Simulation summary

Task: estimate the DFT-r2SCAN result for CCaFKO₃ (P6̄m2, no. 187).
Answer: elastic constant C11 110 GPa, elastic constant C12 37.2 GPa, elastic constant C13 29.6 GPa, elastic constant C33 123 GPa and elastic constant C44 22.1 GPa

Task: estimate the r²SCAN+rVV10 and r²SCAN result for ordered Sn₀.₅Ge₀.₅S (Pmc2₁, no. 26).
Answer: elastic constant C44 25.7 GPa, elastic constant C55 27.1 GPa and elastic constant C66 39.1 GPa

Task: estimate the DFT-r2SCAN result for Ca4GeS5 (I4).
Answer: elastic constant C16 -12.3 GPa

Task: estimate the DFT-r2SCAN result for Cu₂S₄SnZn (Pmn2₁, no. 31).
Answer: elastic constant C11 123 GPa, elastic constant C12 57.8 GPa, elastic constant C13 44.9 GPa, elastic constant C22 119 GPa, elastic constant C23 46.3 GPa and elastic constant C33 151 GPa

Task: estimate the DFT-r2SCAN result for Cd₂OS (Cmc2₁, no. 36).
Answer: elastic constant C11 129 GPa, elastic constant C12 62.4 GPa, elastic constant C13 61.4 GPa, elastic constant C22 135 GPa, elastic constant C23 76.4 GPa and elastic constant C33 83.9 GPa

Task: estimate the r²SCAN+U and HSE06 result for Mn2VO3(PO4) (Cm).
Answer: elastic constant C44 66.3 GPa, elastic constant C55 50.3 GPa, elastic constant C66 36.0 GPa, elastic constant C15 12.8 GPa, elastic constant C25 17.7 GPa and elastic constant C35 6.3 GPa

Task: estimate the r²SCAN+U and HSE06 result for MnMoNbO₆ (P4₂nm, no. 102).
Answer: elastic constant C11 245 GPa, elastic constant C12 153 GPa, elastic constant C13 134 GPa, elastic constant C33 299 GPa, elastic constant C44 64.4 GPa and elastic constant C66 171 GPa

Task: estimate the DFT-r2SCAN result for CdSSeZn (P3m1, no. 156).
Answer: elastic constant C11 90.8 GPa, elastic constant C12 48.7 GPa, elastic constant C13 41.9 GPa, elastic constant C33 114 GPa, elastic constant C44 17.6 GPa and elastic constant C14 -1.1 GPa

Q: What does r²SCAN+rVV10 and r²SCAN give for CdMgSSe (P3m1, no. 156)?
A: The elastic constant C11 is 80.0 GPa, the elastic constant C12 is 48.7 GPa, the elastic constant C13 is 41.7 GPa, the elastic constant C33 is 87.3 GPa, the elastic constant C44 is 14.1 GPa and the elastic constant C14 is -0.7 GPa.

Task: estimate the r²SCAN+rVV10 and r²SCAN result for CuInSe₄Si (I4̄, no. 82).
Answer: elastic constant C16 -1.3 GPa

Q: What does DFT-r2SCAN give for BaO₄SiSr (P2₁2₁2₁, no. 19)?
A: The elastic constant C44 is 43.3 GPa, the elastic constant C55 is 48.5 GPa and the elastic constant C66 is 44.1 GPa.

Q: What does r²SCAN+rVV10 and r²SCAN give for As₂Ba₂Cd (Cmc2₁, no. 36)?
A: The elastic constant C44 is 19.7 GPa, the elastic constant C55 is 30.2 GPa and the elastic constant C66 is 30.6 GPa.